Q: What does DFT (PBE) give for a (010)-oriented surface of Au$_{4}$Ca$_{3}$ (Immm, orthorhombic)?
A: The γ$_{surf}$ is 0.53 J m-2.

Q: What does a calculation of Eu²⁺'s light (r2SCAN+U ΔSCF and a learned potential's force constants) give for LiBaH3 (Pm-3m)?
A: The full width at half maximum of Eu2+ emission (300 K) is 341 meV.